Calculated properties

* bare wurtzite ZnO(10-10), ligand transfer O* + BF3 → O-BF2* + F*, which hands F to a top Zn atom (originally bonded to 3 O), 1.34 nm² cell: r2SCAN+rVV10 r(F-Zn) at the TS, bond formed 1.95 Å, r(B-O) at the TS, bond formed 1.38 Å, B-F separation at the saddle point (bond broken in the reaction) 2.16 Å, lower bound on the barrier's imaginary frequency along the reaction coordinate at the transition state 111 1/cm